Al1 O3 V1 (R3c) by PET-OMat-S (machine-learned potential) => volume 9.7 Å³/atom
Tl2VF5 (Cmcm) by PBE+U => largest spin moment on one atom 1.900 μB